{"compound": "Mo2ZrN", "space_group": "Cmmm", "method": "HISS", "remark": "without LO-TO splitting", "highest-frequency Γ mode without LO–TO splitting [cm⁻¹]": 570}